Calculated properties

* free-standing (010) slab of polar orthorhombic (Pca21) Hf0.5Zr0.5O2 with 6 cation layers, polar axis c, Hf and Zr in alternate planes, with 2 × (O replaced by NH) on each face per 27 Å² cell: r2SCAN+rVV10 (remark: the same calculation in HSE06 missed its lab check; sensitive to the arrangement of H; the k-mesh can miss a band edge) E_vac − E_VBM(bulk) averaged over both surfaces 6.21 eV
* free-standing (010) slab of monoclinic (P21/c) ZrO2 with 7 cation layers, bare: r2SCAN+rVV10 (remark: the same calculation in HSE06 missed its lab check; the k-mesh can miss a band edge) E_vac − E_VBM(bulk) averaged over both surfaces 8.09 eV
* a free-standing (101) film of 8 cation layers cut from non-polar orthorhombic (Pbcn) HfO2, indexed on a 4.9 × 5.7 × 5.2 Å cell, with 3 H2O taken up on each face per 41 Å² cell: r2SCAN+rVV10 (remark: not checked against measurements; sensitive to the arrangement of H; the k-mesh can miss a band edge) average ionization potential of the two surfaces 6.75 eV, E_vac − E_CBM averaged over both faces 1.47 eV, calculated energy band gap (counting any surface states) 5.28 eV